Calculated properties

pristine (100) surface of TiN, reaction 2 PC6H6O3* → PC6H6O2* + PC6H5O3* + HO* at a full inhibitor layer of phenylphosphonic acid (bound by PhPO3H2 → PC6H6O3* + ½ H2; 4.5 per nm²), 1.78 nm² cell / r²SCAN+rVV10 (remark: other bonds change too) / P–O separation at the saddle point for the bond that breaks 2.15 Å / TS imaginary frequency (lower bound) 284 cm-1 / zero-point energy correction to the activation energy -0.10 eV